ordered LiTa0.5Nb0.5O3 in C2 by MACE-MPA-0 (machine-learned potential) -> mean atomic volume 12.6 Å^3/atom
NbO4Ti in Cmmm by r2SCAN -> computed E_gap 0.00 eV